DFT results

the gas-phase dissociation BMe(NH2)2 → BMe(NH2) + NH2
functional: PBE0-D3(BJ)//ωB97X-D3(BJ)
remark: not checked against measurements
ΔE_diss(0 K): 5.30 eV